Computed values

Compound, Space group, Case, Method, Result
Na3LuCl6, R3, -, SCAN, calculated band-gap energy 6.11 eV
SrMg6Al2, P4/mmm, (001) in-plane biaxial strain of +0.75%, r2SCAN meta-GGA, density of electronic states g(E) within roughly 0.2 eV on either side of the Fermi level 0.348 states/eV per atom; strain energy E_s 0.619 meV atom⁻¹; mean in-plane stress σ_∥ (positive = tensile) 0.403 GPa
Nb2Co4Si3, P-3m1, same cell size and shape as Nb2Co4Al3, HSE06 hybrid DFT, density of electronic states g(E) within roughly 0.2 eV on either side of the Fermi level 0.159 states/eV per atom; spin polarization around the Fermi energy -4.50 %; largest atomic spin magnetic moment 1.671 μB
NbRu7, Fm-3m, -, PET-OMat-S (machine-learned potential), longitudinal sound speed in the polycrystalline material 6.231 km s⁻¹; transverse sound velocity v_t of the polycrystalline aggregate 3.369 km s⁻¹; Debye temperature Θ_D from the average sound velocity 460.9 K